HSE06@PBE gives W2TeO9 (Cmmm) a theoretical minimum vertical band gap of 3.073 eV. HSE06@PBE predicts that PbAl2HfO6 (R32) has a theoretical minimum vertical band gap of 4.588 eV. PBE gives Na4SiCO6 (C2) a theoretical minimum vertical band gap of 2.849 eV. In experiments on HfO2 (phase not stated) at ambient pressure, the smallest direct gap is 5.9 eV. PBE gives tetragonal hafnium dioxide (under an applied pressure of 8 GPa) a theoretical minimum vertical band gap of 4.776 eV. GW (G0W0@PBE) gives ordered W0.5Mo0.5SeTe (P3m1) (shear strain of +4.5% between the [11-20] and [0001] directions) a theoretical minimum vertical band gap of 1.563 eV. GLLB-SC gives an atomically thin sheet of GeSe (germanium(II) selenide) (+6% uniaxial strain along the shortest lattice vector) (remark: doubtful: the k-points may have missed a band edge, or a crossing of bands) a theoretical minimum vertical band gap of 1.456 eV. r2SCAN gives ordered Sn0.125Si0.875 (Amm2) (lattice parameters set to GeSi7 values) a theoretical minimum vertical band gap of 0.392 eV. revPBE predicts that LaYO3 (lanthanum yttriate) (P3m1) (ε = +3% along [11-20], all other strain components zero) has a theoretical minimum vertical band gap of 4.418 eV. GW (G0W0@PBE) gives cubic perovskite YAlO3 (Pm-3m) (at 10 GPa) a theoretical minimum vertical band gap of 5.400 eV. PBEsol predicts that ordered MgSe0.2Te0.8 (I-4) has a theoretical minimum vertical band gap of 2.285 eV. HSE06 predicts that LaBiAl2O6 (P-3m1) has a theoretical minimum vertical band gap of 3.771 eV. HSE06 gives an atomically thin sheet of Zr3SnS8 a theoretical minimum vertical band gap of 0.890 eV.